{"formula": "RbBiF6", "sg": "R-3", "case": "neutral F vacancy, 24-atom cell, from the pure elements", "xc": "r²SCAN", "formation enthalpy [eV]": 2.61}